First-principles data

r2SCAN gives a neutral Hf antisite on the Ta site in HfZrTa$_4$ (F-43m) (24 atoms per supercell, pure elements as reference) an E$_{form}$ of 0.60 eV. HSE06 predicts that a neutral Zn antisite on the Cr site in BaZnCr$_2$O$_8$ (R-3) (36 atoms per supercell, pure elements as reference) has an E$_{form}$ of 8.30 eV.